First-principles data

| crystal | space group | system | method | energy relative to the unstrained cell [meV/atom] | uniaxial stress, positive in tension [GPa] |
|---|---|---|---|---|---|
| InAl2PAs2 | I-4m2, no. 119 | -2% [110] uniaxial strain | DFT (r2SCAN) | 2.165 | -1.420 |